DFT results

According to rev-vdW-DF2, the band of the antisymmetric Si-H stretch of SiH2 bonded to Ge and Si (one mode per cell) at the reacting site before the step SiH2* → SiH* + H* (bridging neighbouring atoms of two dimers in one row (Si and Ge)) on otherwise clean Si(001)-2×1 (2.4 nm² cell) (remark: not checked against measurements) has an IIR per cell (E ⊥ surface) of 39 km/mol. At the PBEsol level, the band of the rock of CH3 bonded to C (the 2nd highest in wavenumber of 4 such; 3 modes per cell) at the reacting site after the step N-H* + Hf(NEtMe)4 → N-Hf(NEtMe)3* + HNEtMe on α-cristobalite SiO2(101) with 4.9 NH2 per nm² (1.6 nm² cell) (remark: not checked against measurements; one of several forms of this termination; the product may have lower forms; rough, from few k-points) shows an IIR per cell (in-plane, x + y) of 16 km/mol. According to PBEsol, the band of the symmetric C-H stretch of CH3 bonded to Si (2 modes per cell) at the reacting site after the step N-H* + SiMe3(NMe2) → N-SiMe2(NMe2)* + CH4 on β-Si3N4(0001) with NH2 and NH coverages of 6.0 and 6.0 nm⁻² (1.5 nm² surface cell) (remark: not checked against measurements; the product may have lower forms; rough, from few k-points) has an IIR per cell (in-plane, x + y) of 6.8 km/mol.